DFT results

Calculations on Zr3Co2Cu (space group Cmmm) with optB88-vdW yield a heat of formation of -0.3 eV/atom.